Task: estimate the HISS result for Ge$_{6}$SiC (space group P3m1) (+0.75% isotropic strain within the (0001) plane).
Answer: atomic volume 20 Å³/atom

Task: estimate the SCAN result for Cd$_{4}$Hg$_{2}$S$_{3}$Te$_{2}$Se (space group Cm) (remark: doubtful: it includes the strain energy of another functional's geometry).
Answer: formation energy referenced to the Cm phases of Cd$_{4}$Hg$_{2}$S$_{3}$Te$_{3}$ and Cd$_{4}$Hg$_{2}$S$_{3}$Se$_{3}$ 9.353 meV atom⁻¹

Q: What does PBEsol+D3(BJ) give for enargite-type copper thiophosphate (-0.8% isotropic strain within the (001) plane)?
A: The theoretical bandgap energy is 1.1 eV.

Q: What does r2SCAN give for Fr2AsCl5 (space group I4mm)?
A: The cell length a is 7.858 angstrom, the lattice constant c is 9.566 angstrom, the volumetric mass density is 3.925 g/cm^3, the mean nearest-neighbour (NN) spacing is 2.725 angstrom, the shortest Cl nearest-neighbour distance is 2.211 angstrom and the first-shell Cl bond distance (max.) is 2.506 angstrom.

Q: What does r2SCAN give for LaRu2Ga3 (space group P6/mmm)?
A: The phonon-limited basal-plane resistivity at 300 K is 84.28 μΩ-cm, the phonon-limited resistivity along the c axis at 300 K is 29.46 μΩ-cm, the λ is 0.774 and the electronic MFP λ$_{e}$ (T = 300 K) is 3.666 nm.

Task: estimate the r2SCAN result for SrCuPtSn$_{2}$ (space group I$\bar{4}$m2) (using the SrCuPtGe$_{2}$ cell parameters).
Answer: product of resistivity and electron mean free path along the c direction 11.35 10⁻¹⁶ Ω m²

Q: What does LDA give for Sc$_{2}$SnN (space group R$\bar{3}$m)?
A: The D(E) averaged from about 0.2 eV below to about 0.2 eV above E$_{F}$ is 0.293 states/eV per atom and the ⟨v$_{F}$⟩ is 5.454 10⁵ m/s.

Q: What does PBEsol give for TiHfB$_{2}$ (space group Amm2)?
A: The theoretical bandgap energy is 0.0 eV.

Q: What does BLYP give for RuCuP (space group F$\bar{4}$3m)?
A: The D(E) averaged from about 0.2 eV below to about 0.2 eV above E$_{F}$ is 0.554 states/eV per atom, the ⟨v$_{F}$⟩ is 5.748 10⁵ m/s, the G$_{Hill}$ is 45.83 GPa, the E$_{Hill}$ is 124.7 GPa, the second-order elastic constant C$_{11}$ is 208.2 GPa and the second-order elastic constant C$_{12}$ is 119.5 GPa.

Q: What does GW (G0W0@PBE) give for KPO3 (space group R3m)?
A: The theoretical minimum direct band gap is 6.633 eV.

Task: estimate the r2SCAN result for Pb$_{2}$MgSSe$_{2}$ (space group Imm2) (uniaxial strain ε = +0.75% along [100]) (remark: without LO-TO splitting).
Answer: highest Γ-point phonon frequency 213 cm^-1

Task: estimate the PBEsol result for Sr2Cu (space group Pnnm).
Answer: formation energy per atom 0.1 eV/atom